Calculated properties

formula & case & method & result \\
\hline
the product complex of the gas-phase ligand exchange BBr3 + Zn(C2H5)2 → BBr2CH2CH3 + Zn(C2H5)Br & singlet & ωB97X-D3(BJ) & S − S(separated reactants) at 298 K and 1 bar -172.5 J/(mol K); Br–Zn bond length for the shorter additional bond between the two reactants 2.60 angstrom; MBO(Br–Zn) for the shorter additional inter-reactant bond 0.42; bromine–zinc interatomic distance (longer additional reactant–reactant bond) 2.61 angstrom; bond order (Mayer) of the longer extra bromine–zinc bond joining the two reactants 0.41; net charge of the first reactant fragment from Hirshfeld population analysis -0.14 e \\
entrance-channel complex of the gas-phase GeCl$_{2}$ + SiH$_{3}$ → GeCl + SiH$_{3}$Cl abstraction & calculated as a doublet & ωB97X-D3(BJ) & S − S(separated reactants) at 298 K and 1 bar -141.1 J/(mol K); bond length d_Ge–Si of the additional bond between the two reacting species 2.40 angstrom; MBO of the extra Ge–Si bond between the two reactants 0.88; net charge of the first reactant fragment from Hirshfeld population analysis -0.08 e; summed atomic spin populations Σρ_spin of the reactant 1 fragment 0.81 \\
intermediate of the gas-phase ligand exchange NbCl5 + Al(N(CH3)2)3 → Nb(N(CH3)2)Cl4 + Al(N(CH3)2)2Cl & singlet state, after bond formation but before bond cleavage & ωB97X-D3(BJ) & S − S(separated reactants) at 298 K and 1 bar -195.1 J/(mol K); net charge of the first reactant fragment from Hirshfeld population analysis 0.08 e \\
entrance-channel complex of the gas-phase MoO$_{2}$F$_{2}$ + AlI$_{3}$ → MoO$_{2}$FI + AlFI$_{2}$ exchange reaction & spin singlet & ωB97X-D3(BJ) & S − S(separated reactants) at 298 K and 1 bar -168.8 J/(mol K); bond length d_O–Al of the additional bond between the two reacting species 1.81 angstrom; MBO of the extra O–Al bond between the two reactants 0.72; net charge of the first reactant fragment from Hirshfeld population analysis -0.02 e \\
reactant complex of the gas-phase reaction Hf(CH3O)(MeCp)2(CH3) + B(OH)(OSiH3)2 → Hf(OB(OSiH3)2)(MeCp)2(CH3) + CH3OH & singlet; second reactant: a molecular model of boron's hydroxyl; surface modeled: silica & ωB97X-D3(BJ) & S − S(separated reactants) at 298 K and 1 bar -196.2 J/(mol K); net charge of the first reactant fragment from Hirshfeld population analysis 0.12 e \\
reactant complex of the gas-phase ligand exchange MoOCl4 + SiH3N(CH3)2 → MoO(N(CH3)2)Cl3 + SiH3Cl & spin singlet & ωB97X-D3(BJ) & S − S(separated reactants) at 298 K and 1 bar -193.3 J/(mol K); net charge of the first reactant fragment from Hirshfeld population analysis -0.02 e \\
reactant-complex minimum on the gas-phase potential energy surface for MoOF$_{4}$ + Si(NH$_{2}$)(OSiH$_{3}$)$_{3}$ → Mo(OSi(OSiH$_{3}$)$_{3}$)(NH$_{2}$)F$_{4}$ & singlet; second reactant: a molecular model of an amino group on oxide; surface modeled: silicon oxynitride & ωB97X-D3(BJ) & S − S(separated reactants) at 298 K and 1 bar -196.3 J/(mol K); net charge of the first reactant fragment from Hirshfeld population analysis -0.15 e \\
the product complex of the gas-phase ligand exchange MoO2Cl2 + AlI3 → MoO2ClI + AlClI2 & singlet & ωB97X-D3(BJ) & S − S(separated reactants) at 298 K and 1 bar -174.0 J/(mol K); bond length d_O–Al of the additional bond between the two reacting species 1.86 angstrom; MBO of the extra O–Al bond between the two reactants 0.65; net charge of the first reactant fragment from Hirshfeld population analysis 0.01 e \\
pre-reactive complex for the protonolysis reaction WOF$_{4}$ + HCOOH → WO(HCOO)F$_{3}$ + HF in the gas phase & spin singlet & ωB97X-D3(BJ) & S − S(separated reactants) at 298 K and 1 bar -159.9 J/(mol K); net charge of the first reactant fragment from Hirshfeld population analysis -0.16 e \\
pre-reaction complex of the gas-phase reaction Si(OCH$_{3}$)$_{3}$(CH$_{2}$CH$_{2}$CH$_{3}$) + SiH(OSiH$_{3}$)$_{3}$ → Si(OCH$_{3}$)$_{2}$(CH$_{2}$CH$_{2}$CH$_{3}$)(Si(OSiH$_{3}$)$_{3}$) + CH$_{3}$OH & singlet; second reactant: a molecular model of a hydride; surface modeled: silica & ωB97X-D3(BJ) & S − S(separated reactants) at 298 K and 1 bar -197.6 J/(mol K); net charge of the first reactant fragment from Hirshfeld population analysis 0.14 e \\
product complex of the gas-phase ligand exchange Ti(N(CH3)2)4 + AlH3 → TiH(N(CH3)2)3 + AlH2(N(CH3)2) & spin singlet & ωB97X-D3(BJ) & S − S(separated reactants) at 298 K and 1 bar -186.4 J/(mol K); bond length d_N–Al of the additional bond between the two reacting species 1.93 angstrom; MBO of the extra N–Al bond between the two reactants 0.64; net charge of the first reactant fragment from Hirshfeld population analysis 0.17 e \\
precursor complex for gas-phase conversion of CH$_{3}$CH$_{2}$OH and Si(OCH$_{3}$)(OSiH$_{3}$)$_{3}$ into Si(OH)(OSiH$_{3}$)$_{3}$ and CH$_{3}$CH$_{2}$OCH$_{3}$ & singlet; second reactant: a molecular model of a methoxy group; surface modeled: silica & ωB97X-D3(BJ) & S − S(separated reactants) at 298 K and 1 bar -187.3 J/(mol K); net charge of the first reactant fragment from Hirshfeld population analysis 0.11 e \\
pre-reaction adduct of RuO$_{4}$ and Si(NH$_{2}$)(OSiH$_{3}$)$_{3}$ on the gas-phase pathway to RuO$_{3}$(OSi(OSiH$_{3}$)$_{3}$)(NH$_{2}$) & singlet; second reactant: a molecular model of an amino group on oxide; surface modeled: silicon oxynitride & ωB97X-D3(BJ) & S − S(separated reactants) at 298 K and 1 bar -165.6 J/(mol K); net charge of the first reactant fragment from Hirshfeld population analysis 0.01 e \\
product complex of the gas-phase reaction Si(CH3)2(N(CH3)2)2 + HOSiH2OSiH2OH → Si(CH3)2(N(CH3)2)(OSiH2OSiH2OH) + HN(CH3)2 & singlet; second reactant: a molecular model of a pair of neighbouring silanols; surface modeled: silica & ωB97X-D3(BJ) & S − S(separated reactants) at 298 K and 1 bar -190.7 J/(mol K); bond length d_N–H of the additional bond between the two reacting species 1.70 angstrom; MBO of the extra N–H bond between the two reactants 0.12; net charge of the first reactant fragment from Hirshfeld population analysis 0.27 e \\
an intermediate of the gas-phase ligand exchange WO2Cl2 + AlI3 → WO2ClI + AlClI2 & singlet, with both the old and the new bonds & ωB97X-D3(BJ) & S − S(separated reactants) at 298 K and 1 bar -168.6 J/(mol K); net charge of the first reactant fragment from Hirshfeld population analysis -0.08 e \\
entrance-channel complex of the gas-phase MoOF$_{4}$ + SiH$_{3}$ → MoOF$_{3}$ + SiH$_{3}$F abstraction & calculated as a doublet & ωB97X-D3(BJ) & S − S(separated reactants) at 298 K and 1 bar -112.9 J/(mol K); bond length d_Mo–Si of the additional bond between the two reacting species 3.16 angstrom; MBO of the extra Mo–Si bond between the two reactants 0.29; net charge of the first reactant fragment from Hirshfeld population analysis -0.11 e; summed atomic spin populations Σρ_spin of the reactant 1 fragment 0.24 \\
intermediate in the gas-phase formation of Ti(CH$_{3}$)$_{2}$Cl$_{2}$ and Al(CH$_{3}$)$_{2}$Cl from Ti(CH$_{3}$)Cl$_{3}$ and Al(CH$_{3}$)$_{3}$ via ligand exchange & singlet state, after bond formation but before bond cleavage & ωB97X-D3(BJ) & S − S(separated reactants) at 298 K and 1 bar -191.4 J/(mol K); bond length d_Ti–Al of the additional bond between the two reacting species 2.65 angstrom; MBO of the extra Ti–Al bond between the two reactants 0.22; bond length d_Ti–C of the additional bond between the two reacting species 2.56 angstrom; MBO of the extra Ti–C bond between the two reactants 0.38; net charge of the first reactant fragment from Hirshfeld population analysis -0.11 e \\
the product complex of the gas-phase reaction Si(CH3)3(N(CH3)2) + HOSiH2OSiH2OH → Si(CH3)3(OSiH2OSiH2OH) + HN(CH3)2 & singlet; second reactant: a molecular model of a pair of neighbouring silanols; surface modeled: silica & ωB97X-D3(BJ) & S − S(separated reactants) at 298 K and 1 bar -191.0 J/(mol K); net charge of the first reactant fragment from Hirshfeld population analysis 0.25 e \\
exit-channel complex of the gas-phase GaF$_{3}$ + SiH$_{2}$Cl$_{2}$ → GaClF$_{2}$ + SiH$_{2}$ClF ligand exchange & spin singlet & ωB97X-D3(BJ) & S − S(separated reactants) at 298 K and 1 bar -140.0 J/(mol K); net charge of the first reactant fragment from Hirshfeld population analysis -0.08 e \\
reactant complex for gas-phase abstraction from Al(CH$_{3}$)$_{2}$Cl by atomic chlorine to give Al(CH$_{2}$)(CH$_{3}$)Cl and HCl & calculated as a doublet & ωB97X-D3(BJ) & S − S(separated reactants) at 298 K and 1 bar -109.5 J/(mol K); bond length d_Al–Cl of the additional bond between the two reacting species 2.11 angstrom; MBO of the extra Al–Cl bond between the two reactants 1.15; net charge of the first reactant fragment from Hirshfeld population analysis 0.24 e; summed atomic spin populations Σρ_spin of the reactant 1 fragment 0.97 \\
the reactant complex of the gas-phase oxidative addition Rh(EtCp) + HCl → RhH(EtCp)Cl & triplet & ωB97X-D3(BJ) & S − S(separated reactants) at 298 K and 1 bar -123.2 J/(mol K); net charge of the first reactant fragment from Hirshfeld population analysis -0.16 e; summed atomic spin populations Σρ_spin of the reactant 1 fragment 1.94 \\
initial complex formed between NbI$_{5}$ and SiCl$_{2}$ in the gas phase en route to the insertion product Nb(SiCl$_{2}$I)I$_{4}$ & spin singlet & ωB97X-D3(BJ) & S − S(separated reactants) at 298 K and 1 bar -171.9 J/(mol K); bond length d_Nb–Cl of the additional bond between the two reacting species 2.59 angstrom; MBO of the extra Nb–Cl bond between the two reactants 0.59; net charge of the first reactant fragment from Hirshfeld population analysis 0.13 e \\
reactant complex for gas-phase abstraction from MoF$_{6}$ by atomic hydrogen to give MoF$_{5}$ and HF & calculated as a doublet & ωB97X-D3(BJ) & S − S(separated reactants) at 298 K and 1 bar -37.4 J/(mol K); net charge of the first reactant fragment from Hirshfeld population analysis 0.00 e; summed atomic spin populations Σρ_spin of the reactant 1 fragment 0.01 \\
reactant complex of the gas-phase protolysis WH2Cp2 + HI → WHCp2I + H2 & spin singlet & ωB97X-D3(BJ) & S − S(separated reactants) at 298 K and 1 bar -132.3 J/(mol K); net charge of the first reactant fragment from Hirshfeld population analysis 0.11 e \\
precursor complex for gas-phase conversion of MoOF$_{4}$ and SiH$_{3}$OH into MoO(OSiH$_{3}$)F$_{3}$ and HF & singlet; second reactant: a molecular model of a lone silanol, in its smallest model; surface modeled: silica & ωB97X-D3(BJ) & S − S(separated reactants) at 298 K and 1 bar -144.9 J/(mol K); net charge of the first reactant fragment from Hirshfeld population analysis -0.13 e \\
pre-reaction complex in the gas-phase reaction of HfCl$_{4}$ with Si(NH$_{2}$)(OSiH$_{3}$)$_{3}$ to give Hf(NHSi(OSiH$_{3}$)$_{3}$)Cl$_{3}$ and HCl & singlet; second reactant: a molecular model of an amino group on oxide; surface modeled: silicon oxynitride & ωB97X-D3(BJ) & S − S(separated reactants) at 298 K and 1 bar -230.3 J/(mol K); bond length d_Hf–O of the additional bond between the two reacting species 2.33 angstrom; MBO of the extra Hf–O bond between the two reactants 0.28; net charge of the first reactant fragment from Hirshfeld population analysis -0.28 e \\
the reactant complex of the gas-phase oxidative addition Ir(Me-amd)(CO) + NH3 → IrH(Me-amd)(NH2)(CO) & singlet; Me-amd: N,N'-dimethylacetamidinate & ωB97X-D3(BJ) & S − S(separated reactants) at 298 K and 1 bar -150.5 J/(mol K); net charge of the first reactant fragment from Hirshfeld population analysis -0.29 e \\
the reactant complex of the gas-phase protolysis PtCl2(CO)2 + HCOOH → Pt(HCOO)Cl(CO)2 + HCl & singlet & ωB97X-D3(BJ) & S − S(separated reactants) at 298 K and 1 bar -142.5 J/(mol K); net charge of the first reactant fragment from Hirshfeld population analysis 0.05 e \\
reactant complex for gas-phase oxidative addition of Si$_{2}$H$_{6}$ to RhCl(CO) to give Rh(SiH$_{3}$)$_{2}$Cl(CO) & triplet electronic state & ωB97X-D3(BJ) & S − S(separated reactants) at 298 K and 1 bar -144.6 J/(mol K); bond length d_Rh–H of the additional bond between the two reacting species 1.92 angstrom; MBO of the extra Rh–H bond between the two reactants 0.27; net charge of the first reactant fragment from Hirshfeld population analysis -0.06 e; summed atomic spin populations Σρ_spin of the reactant 1 fragment 1.76 \\
reactant complex of the gas-phase reaction HfCpCl3 + HOSiH2OSiH2OH → Hf(OSiH2OSiH2OH)CpCl2 + HCl & singlet; second reactant: a molecular model of a pair of neighbouring silanols; surface modeled: silica & ωB97X-D3(BJ) & S − S(separated reactants) at 298 K and 1 bar -234.1 J/(mol K); bond length d_Hf–O of the additional bond between the two reacting species 2.34 angstrom; MBO of the extra Hf–O bond between the two reactants 0.34; net charge of the first reactant fragment from Hirshfeld population analysis -0.21 e \\
reactant complex of the gas-phase abstraction Ir(acac)(cod) + H → Ir(CH3C(O)CHC(CH2)O)(cod) + H2 & doublet; acac: acetylacetonate, cod: 1,5-cyclooctadiene & ωB97X-D3(BJ) & S − S(separated reactants) at 298 K and 1 bar -99.3 J/(mol K); bond length d_Ir–H of the additional bond between the two reacting species 1.64 angstrom; MBO of the extra Ir–H bond between the two reactants 0.85; net charge of the first reactant fragment from Hirshfeld population analysis 0.07 e; summed atomic spin populations Σρ_spin of the reactant 1 fragment 0.84 \\
product complex of the gas-phase protolysis Mo(CH2CHCH2)Cp(CO)2 + CH3OH → Mo(CH3O)Cp(CO)2 + CH3CHCH2 & spin singlet & ωB97X-D3(BJ) & S − S(separated reactants) at 298 K and 1 bar -163.2 J/(mol K); net charge of the first reactant fragment from Hirshfeld population analysis 0.27 e \\